According to RPBE, diffusion of S along the Σ9 (114)[1-10] symmetric tilt grain boundary of fcc Rh (remark: the same calculation in r2SCAN missed its lab check) has a segregation energy relative to the most stable site in bulk Rh (negative = favourable) of -0.86 eV.